Simulation summary

SnAlHf4C2 [P-6m2] by PBEsol + spin-orbit coupling → high-energy cut-off of the phonon spectrum 79 meV
Zn2PtSc3 [P-3m1] by DFT-r2SCAN → high-energy cut-off of the phonon spectrum 34 meV
antiperovskite SnY3C by DFT-r2SCAN → high-energy cut-off of the phonon spectrum 63 meV
anticotunnite Mg2Si by DFT-r2SCAN → high-energy cut-off of the phonon spectrum 44 meV
Pt2SnSi2 [P63/mmc] by PBEsol + spin-orbit coupling → high-energy cut-off of the phonon spectrum 46 meV
NiV3Hf2 [R-3m] by PBEsol + spin-orbit coupling → high-energy cut-off of the phonon spectrum 39 meV
Ru2SrP2 [I4/mmm] by DFT-r2SCAN → high-energy cut-off of the phonon spectrum 51 meV
zircon-type VYO4, hole transport by PBEsol on HSE06 bands (remark: At their thermal speed the carriers would travel less than 0.5 nm between collisions, so transport in bands, which the calculation assumes, doesn't hold) → high-energy cut-off of the phonon spectrum 120 meV